Computed values

formula & space group & system & method & remark & result \\
\hline
CuAl$_2$O$_4$ & Fddd & substitutional Ge on the Cu site, on 1 of 4 sublattice sites & HSEsol & - & net spin moment of the cell 1 μB \\
Mo$_2$S$_3$Se & R3m & substitutional I on the Se site (site 1 of 2), on 1 of 6 sublattice sites & r²SCAN+D3(BJ) & doubtful: the moment doesn't fit the electron count, so bands are partly filled on this k-mesh & net spin moment of the cell 0.625 μB; largest spin moment on one atom 0.110 μB \\
VO2 & Imma & - & DFT (PBEsol) & - & net spin moment of the cell 7.908 μB; largest spin moment on one atom 0.862 μB \\
CsNbP$_2$O$_8$ & C2/m & substitutional Cl on the O site (site 3 of 3), on 1 of 24 sublattice sites & DFT (r2SCAN) & - & net spin moment of the cell 1 μB; largest spin moment on one atom 0.493 μB \\